First-principles data

Sr2PbSnO [P4/mmm] by optPBE-vdW (remark: doubtful: the cell and its end members may not have kept one structure) => ΔH_mix relative to Sr3SnO (Pm-3m) and Pb3SnO (Pm-3m) -70.35 meV atom⁻¹